Computed values

Formula  Symmetry  Functional  net magnetization [μ_B/atom]
Sc2Ir5Si2B  P4/mbm  DFT-r2SCAN  0.0